| Formula | Symmetry | Functional | Calculated electronic band gap [eV] |
|---|---|---|---|
| CrPd3Co2O6 | C2/m | PBEsol | 0.0 |